Simulation summary

Compound	Case	Method	Remark	Out-of-plane 2D polarization (positive upward) [pC/m]	Electrostatic potential step (vacuum above minus below) [V]
monolayer Al2SSe2 in the α-In2Se3 structure with atomic sequence Se–Al–S–Al–Se from bottom to top	optimized from a polar initial structure, lower metal tetrahedrally and upper metal octahedrally coordinated	HSE06 on r2SCAN+rVV10 geometries	not checked against measurements	-18.58	-2.098